When the (100) surface plane of ThCr2Si2-type GdIr2Si2 (8.1 Å thick film) is calculated with v2-sregTM (remark: not the ground state), the work function is 4.36 eV. We ran HSE06 on Mg5Ta3N8 (space group No. 166) and found that its density of states within about 0.4 eV of the Fermi level is 0.136 states/eV per atom. We ran MS-B86bl on a (100) film of Mg4PdAl (roughly 10 angstroms thick) (remark: doubtful) and found that its density of states within about 0.2 eV of the Fermi level is 0.442 states/eV per atom. When a neutral Pb vacancy (next to 4 S and 2 Se) in Pb3Sn2SSe4 (space group No. 139) (vs. pure elements, 30 atoms/cell) is calculated with HSE06 (remark: doubtful), the defect formation energy is 1.85 eV. When a neutral Ti vacancy in TiNi7 (space group No. 225) (Ti-rich environment, 32 atoms per supercell) is calculated with r²SCAN, the defect formation energy is 2.47 eV. We ran r²SCAN on Cu-site Mg in Cu3SbS4 (space group No. 215) (1 in every 12 substituted) and found that its density of states within about 0.4 eV of the Fermi level is 0.269 states/eV per atom. When CaPdCuGa (space group R3m) is calculated with HSE06, the density of states within about 0.2 eV of the Fermi level is 0.389 states/eV per atom and the mean Fermi velocity is 8.603 10⁵ m/s. We ran HSE06+D3 on a sheet of Cu2SnBr6 (space group No. 148) (layer count 1) and found that its computed band gap is 1.79 eV.